Crystal & Case & Method & Remark & VBM spin splitting (minority − majority) [eV] & E$_c$(minority spin) − E$_c$(majority spin) [eV] \\
\hline
2H-WSe$_2$ (space group P63/mmc) doped with 2.0×10²¹ cm⁻³ antimony occupying 6.25% of the selenium sites & bulk layered structure, periodically repeated neutral impurities, r2SCAN+rVV10 lattice of the pure host, spin-orbit coupling not included & HSE06 on r2SCAN+rVV10 geometries & not checked against measurements; unreliable, as the coarse k-mesh may polarize the carriers falsely & 0.018 & 0.020 \\